Computed values

3C-SiC (space group F-43m), Fe on Si's site, net spin 4 μB at charge 0 and 5 μB at charge -1 by r²SCAN (remark: such values missed their lab check) -> free-to-bound emission linewidth at 0 K (electron capture in charge state 0) 0.36 eV, spectral width of the emission at T = 0 K (h⁺ capture, initial q = -1) 0.32 eV
rutile TiO2 (space group P42/mnm), Cr on Ti's site, net spin 1 μB at charge +1 and 2 μB at charge 0 by DD-r²SCAN (remark: a lower electronic state was found; depends on the cell's size; such values missed their lab check) -> free-to-bound emission linewidth at 0 K (electron capture in charge state +1) 0.50 eV
wurtzite AlN (space group P63mc), P on N's site, net spin 1 μB at charge +1 and 0 μB at charge 0 by HISS (remark: such values missed their lab check) -> free-to-bound emission linewidth at 0 K (electron capture in charge state +1) 0.59 eV
alpha-Al$_{2}$O$_{3}$, sodium dopant on an aluminum site, total magnetization (μB): 3 for q = +1, 2 for q = 0 by DD-r²SCAN (remark: the spin is unsure; such values missed their lab check) -> free-to-bound emission linewidth at 0 K (electron capture in charge state +1) 0.73 eV
monoclinic HfO2 (space group P21/c), W on Hf's site next to a vacancy of O, on the O site with 4 Hf neighbours at a mean 2.20 Å, net spin 2 μB at charge +2 and 1 μB at charge +1, in a metastable form at charge +2 by HISS (remark: such values missed their lab check) -> free-to-bound emission linewidth at 0 K (electron capture in charge state +2) 0.49 eV
β-Si3N4 (space group P63/m), Al on Si's site next to Si on N's site, on the N site with 3 Si neighbours at a mean 1.73 Å, net spin 1 μB at charge +1 and 0 μB at charge 0 by r²SCAN (remark: one charge is never the lowest (negative U); the pair isn't bound at some charges; such values missed their lab check) -> free-to-bound emission linewidth at 0 K (electron capture in charge state +1) 0.60 eV
diamond cubic Si, pair made of a nickel interstitial and a substitutional indium impurity, total magnetization (μB): 0 for q = +1, 1 for q = 0 by HSE (remark: such values missed their lab check) -> free-to-bound emission linewidth at 0 K (electron capture in charge state +1) 0.12 eV
BN (space group F-43m), vacancy of B, net spin 2 μB at charge +1 and 3 μB at charge 0, in a metastable form at charge +1 by DD-r²SCAN (remark: may be a broken-symmetry spin state; such values missed their lab check) -> free-to-bound emission linewidth at 0 K (electron capture in charge state +1) 0.49 eV